Calculated properties

Q: What does r2SCAN ΔSCF on r2SCAN+rVV10 geometries give for an F atom (in F4W; bonded to W, and to Hf of the surface; F-W 2.02 Å, F-surface Hf 2.17 Å) of the adsorbed product of the step WF5* → WF4* + F* (earlier: WF6 dissociates at its bond to F) on bare monoclinic HfO2(-111) (coverage 0.76 per nm²) (remark: its lab check passed, but had no case like this; the product may have lower forms)?
A: The binding energy Eb of the fluorine 1s level with respect to the vacuum level of the surface without adsorbates (calibrated to one measured line) is 690.89 eV.